First-principles data

Crystal & Space group & Method & Plasma frequency [eV] & Rms Fermi velocity [×10⁵ m/s] & Resistivity times mean free path [×10⁻¹⁶ Ω m²] & Lowest plasma frequency [eV] & Highest plasma frequency [eV] & Resistivity times mean free path along best axis [×10⁻¹⁶ Ω m²] \\
\hline
Ni$_{8}$P & I4/mmm & r2SCAN meta-GGA & 4.56 & 3.16 & 8.47 & 4.50 & 4.67 & 7.77 \\